Calculated properties

r²SCAN predicts that Cd2ScGe (cadmium scandium germanide) in P4/mmm, tetragonal has a volume per atom of 20 Å^3/atom. optPBE-vdW predicts that Au3PSe4 in I-42m, tetragonal has a volume per atom of 26 Å^3/atom.